Computed values

Crystal  Space group  Theory  Remark  Result
GdRh₃Si₇  R3̄c, rhombohedral  PBE+U  -  magnetic moment per atom 0.00 μB/atom
CrFePtAu  Pmm2, orthorhombic  DFT (LDA)  doubtful: it includes the strain energy of another functional's geometry  heat of formation 0.05 eV atom⁻¹